Simulation summary

formula, symmetry, theory, result
Ti4PdN2, Cmcm, r²SCAN, bulk resistivity times mean free path along the axis where the product is largest 33.0 ×10⁻¹⁶ Ω m²
Ti3Mn2Pt, P4/mmm, r²SCAN, mean atomic volume 13.8 Å³ per atom
Tl2AgMnCl6, I4/m, r2SCAN+U+rVV10, plasma energy ħω_p 1.85 eV; Fermi-surface rms average of vF 5.08 ×10⁵ m/s; ρλ 79.0 ×10⁻¹⁶ Ω m²; lowest plasma frequency ωp 1.77 eV; maximum plasma energy ħω_p 1.88 eV; ρλ along the most favorable axis 75.8 ×10⁻¹⁶ Ω m²
CuZnSn2As4, I-4, r2SCAN+rVV10, 3d orbital population per Cu atom (occupied states) 9.7; DOS-weighted average of E − EF over occupied Cu 3d states -2.71 eV; 3d orbital population per Zn atom (occupied states) 10; DOS-weighted average of E − EF over occupied Zn 3d states -6.91 eV; 5s orbital population per Sn atom (occupied states) 1.3; DOS-weighted average of E − EF over occupied Sn 5s states -7.78 eV
Sb2O2(CO3), Cm, r2SCAN+rVV10, average electron effective mass 0.66 m_e
(NH4)2Cu(PO3F)2·2H2O, C2/m, r2SCAN+U+rVV10, maximum local spin magnetic moment μ_spin within a sphere 0.79 μB
RhRuO4, Cmmm, r²SCAN, plasma energy ħω_p 1.92 eV; Fermi-surface rms average of vF 2.58 ×10⁵ m/s; ρλ 40.2 ×10⁻¹⁶ Ω m²; lowest plasma frequency ωp 1.19 eV; maximum plasma energy ħω_p 2.77 eV; ρλ along the most favorable axis 25.3 ×10⁻¹⁶ Ω m²
CsCaDyCl6, P312, r2SCAN+rVV10, "conduction-band density-of-states effective mass 7.3 m_e; CB effective density of states at 300 K 4.9e+20 cm⁻³; CB1–CB2 separation 0.00 eV; hole effective mass 7.2 m_e; m*_DOS,h 15 m_e; hole effective density of states (Nv) at 300 K 1.4e+21 cm⁻³"
TiPt7Si2, I4/mmm, r²SCAN, bare intraband plasma frequency ħω_p 4.16 eV; smallest eigenvalue of the unscreened plasma frequency tensor 3.45 eV; lowest-energy plasmon 18.01 eV; solar absorptivity of the opaque material 41 %; visible transmittance T_vis at a film thickness of 10 nm 14 %; width of the photon-energy range with hyperbolic dispersion 0.00 eV
SrAu5In2, Immm, r²SCAN, formation energy per atom -0.43 eV atom⁻¹
BiCuSnS4, Imma, r²SCAN, calculated band gap with SOC 0.00 eV
Ta2Nb6V, P-1, r²SCAN, mean net atomic charge of Ta from Bader analysis -0.12 e; mean net atomic charge of Nb from Bader analysis 0.01 e; mean net atomic charge of V from Bader analysis 0.20 e
Cs2PdSe8, I41/acd, r2SCAN+rVV10, NN Se–Se separation 2.35 Å; minimum Pd–Se interatomic distance 2.44 Å; minimum Cs–Se interatomic distance 3.61 Å
TiV4Si3, I4/mcm, r²SCAN, formation energy per atom -0.59 eV atom⁻¹
CaAuGaAl, Amm2, r²SCAN, formation energy per atom -0.62 eV atom⁻¹
YScB12, P4/mmm, r²SCAN, mean net atomic charge of Y from Bader analysis 1.96 e; mean net atomic charge of Sc from Bader analysis 1.74 e; mean net atomic charge of B from Bader analysis -0.31 e
AgH3F4, R-3c, r²SCAN, energy above hull (E_hull) 0.0 meV/atom; cohesive energy of the solid 3.23 eV atom⁻¹; mass per unit volume 3.90 g cm⁻³
BaAuSn4, Cmcm, r²SCAN, 5p orbital population per Sn atom (occupied states) 2.7; DOS-weighted average of E − EF over occupied Sn 5p states -2.61 eV
GdPt2Si, Pnma, r²SCAN, bulk resistivity times mean free path along the axis where the product is largest 33.6 ×10⁻¹⁶ Ω m²; transport spin polarisation 13 %
C12H19N3O4, Pc, HSE, calculated Eg^dir 2.88 eV; calculated band gap with SOC 2.80 eV
CuAu2, C2/m, r²SCAN, CIE 1976 lightness 83; CIELAB red-green coordinate a* 3; b* coordinate in CIELAB colour space 10; C*ab 11
Ca2FeMoO6, C2/m, r2SCAN+U, calculated VBM–CBM gap 0.71 eV
MgFeIr2, P4/mmm, r²SCAN, magnetic moment per atom 1.07 μB per atom
Tm2S3, P21/m, r²SCAN, effective mass of electrons along the crystallographic b axis 0.39 m_e; electron mass 3° off the ab-plane normal 0.90 m_e; electron effective mass at 3° from the a axis 1.9 m_e